hydroxylated α-Al2O3(0001), with 15.3 bridging OH per nm², Ti atom (in ClTi; bonded to Cl, and to 3 O of the surface) of the adsorbed product of the step O-H* + (O)2TiCl2* → (O)3TiCl* + HCl (earlier: TiCl4 binds at O-H and loses Cl as HCl, then the grafted group loses Cl as HCl to another O-H), coverage 0.73 per nm² by r2SCAN ΔSCF on r2SCAN+rVV10 geometries (remark: not checked against measurements; the product may have lower forms; less sure for a transition metal in a compound) → initial-state contribution to the Ti 2p3/2 core-level shift relative to Ti bonded to 4 Cl in gas-phase TiCl$_{4}$ -3.02 eV